MgTiZn6 [P4/mmm, No. 123] by DFT-r2SCAN => spectral position of the reflectivity minimum 630 nm, minimum reflectance of the dip 56 %
Sc6As2TeSe3 [C2/m, No. 12] by DFT-r2SCAN => maximum ρλ over the transport axes 42.1 ×10⁻¹⁶ Ω m²
MgTiPd2Bi2 [I-42d, No. 122] by DFT-r2SCAN => density of states effective mass for electrons 0.44 mₑ, 300 K effective density of conduction-band states NC 7.3e+18 per cm³, gap to the next-higher conduction band 0.20 eV, hole eff. mass 0.65 mₑ, hole DOS mass mdh 0.81 mₑ, effective density of states in the valence band at room temperature 1.8e+19 per cm³
KAc2NbO6 [C2/m, No. 12] by DFT-r2SCAN => computed Eg^dir (with SOC) 4.16 eV
Cs3LaTm2Se6 [C2/m, No. 12] by r²SCAN+rVV10 => Tm–Se nearest-neighbor distance 2.85 Å, La–Se nearest-neighbor distance 3.00 Å, Cs–Se nearest-neighbor distance 3.50 Å
Ti3Ni2Pd [P4/mmm, No. 123] by DFT-r2SCAN => real dielectric function ε1(633 nm) 1.1, imaginary part of the dielectric function at 633 nm 12
YPd5In2 [I4/mmm, No. 139] by DFT-r2SCAN => Y 4d partial density of states at the Fermi level per eV per Y atom 0.34, Pd 4d partial density of states at the Fermi level per eV per Pd atom 0.16, In 5s partial density of states at the Fermi level per eV per In atom 0.043, In 5p partial density of states at the Fermi level per eV per In atom 0.30
K2BeS2 [Ibam, No. 72] by DFT-r2SCAN => ΔHf -1.34 eV/atom
Mn2Co2Ni2InGa [P-4m2] by DFT-r2SCAN => absorption cross section per particle volume (C_abs/V) for a small sphere immersed in water, 400 to 700 nm 15 μm²/μm³, absorption cross section per particle volume (C_abs/V) for a small sphere immersed in water, 700 to 1350 nm 7.9 μm²/μm³
Na3Cr3MoO8 [C2/m, No. 12] by r²SCAN+U => electron mass parallel to the b-axis 0.88 mₑ, electron effective mass along [001] 7.2 mₑ
MgSe2 [P63/mmc, No. 194] by r²SCAN+rVV10 => principal component of the electric field gradient at the magnesium site 0.48 ×10²¹ V/m², EFG asymmetry parameter η at the Mg site 0.00, magnitude of e²qQ/h at the Mg site 2.30 MHz, maximum magnesium nuclear quadrupole resonance (NQR) frequency 0.690 MHz, principal component of the electric field gradient at the selenium site 55.0 ×10²¹ V/m², EFG asymmetry parameter η at the Se site 0.00
CaZr3Rh4 [R-3m, No. 166] by DFT-r2SCAN => width of the photon-energy range with hyperbolic dispersion 0.00 eV, mean imaginary part of the interband dielectric function from 800 to 2500 nm 30